First-principles data

r2SCAN ΔSCF on r2SCAN+rVV10 geometries predicts that an Al atom (in C4H10AlO2; bonded to 2 O, and to 3 O of the surface) of the adsorbed product of the step O-AlMe(OiPr)* + H2O2 → O-Al(OMe)(OiPr)* + H2O (earlier: AlMe2(OiPr) monomer binds at O-H and loses Me as CH4) on hydroxylated α-Al2O3(0001), with 15.3 bridging OH per nm² (coverage 0.73 per nm²) (remark: not checked against measurements; the product may have lower forms) has a ΔEb(Al 2p3/2) relative to the Al site with bonds to O and 2 C in an isolated Me2Al(OiPr) molecule of -1.78 eV, an initial-state part of the Al 2p3/2 shift (relative to Al bonded to O and 2 C in gaseous AlMe2(OiPr)) of -0.96 eV and a screening contribution to the Al 2p3/2 CLS vs. Al bonded to O and 2 C in gas-phase Me2AlOiPr of -0.82 eV. r2SCAN ΔSCF on r2SCAN+rVV10 geometries gives a surface Al atom (bonded to 3 N, and to N of the adsorbate; 1.7 Å below the adsorbate-free surface's top heavy atom) beside intact adsorbed HNMe2 on AlN(0001), with three F for every four top Al atoms (coverage 1.00 per nm²) (remark: its lab check passed, but had no case like this; the slab has an unscreened polarization field; the slab's own field lowers the top's lines by roughly 0.55 eV against the substrate's; a bond of the surface opens) an Al 2p3/2 binding energy shift relative to the substrate peak of 0.10 eV and an initial-state contribution to the Al 2p3/2 core-level shift relative to the substrate peak of -0.05 eV.